Within PET-MAD-S 1.6 (machine-learned potential), W3MoSe2Te6 in Pm (remark: doubtful: it includes the strain energy of another functional's geometry) is found to have a formation enthalpy of -0.25 eV per atom.
Within r2SCAN, NdMn2Si2 in I4/mmm (+1% uniaxial strain along [001]) is found to have a net magnetic moment μ of 1.49 μ_B/atom. Experiment gives unstrained NdMn2Si2 (ThCr2Si2 type, I4/mmm) a saturation moment per atom of 1.03 μB (powder, 4.2 K, at 20 kOe, Faraday method).
C in R-3m (-3% biaxial strain in the (0001) plane) was studied in GFN1-xTB (tight binding) (remark: without LO-TO splitting), where its highest Γ-point phonon frequency equals 1704 cm-1. Experimentally, unstrained C (diamond, Fd-3m) has a highest zone-centre phonon of 1332 cm⁻¹ (single crystal, Raman).
Within LDA, HgI in P6_3mc (remark: doubtful: it includes the strain energy of another functional's geometry) is found to have a total energy with respect to the I4/mmm structure of 286.1 meV per atom.
Cd2Zn3S3Se2 in R3m (+1.5% uniaxial strain along [0001]) was studied in PBEsol, where its strain energy equals 1.438 meV per atom and its axial stress under uniaxial loading (tensile positive) equals 1.415 GPa.
MgCd2SeTe2 in Cm (+3% uniaxial strain along [010], other dimensions held) was studied in PBEsol (remark: without LO-TO splitting), where its highest Γ-point phonon frequency equals 266 cm-1.
In6N5P in P3m1 (+0.8% biaxial strain in the (0001) plane) was studied in PBEsol, where its average DOS within approximately ±0.4 eV of the Fermi level equals 0.067 states/eV per atom, its strain energy equals 1.271 meV per atom and its half-trace of the in-plane stress tensor (compression negative) equals 1.652 GPa.
Within r2SCAN+D3(BJ), ordered In0.125Ga0.875Se in P3m1 is found to have a conduction-band effective mass of 0.14 mₑ.
Within r2SCAN, B2NP in Cmm2 (at 1.5 GPa) is found to have a theoretical energy band gap of 0.47 eV.
Within r2SCAN, rutile SnO2 is found to have a mh* (harmonic average over directions) of 1.426 mₑ.
In2Al2GaSb5 in C2 was studied in PBEsol, where its conduction-band effective mass equals 0.03 mₑ.
Within PBE, MgCdS2 in R-3m (remark: without LO-TO splitting) is found to have a highest Γ-point phonon frequency of 273 cm-1.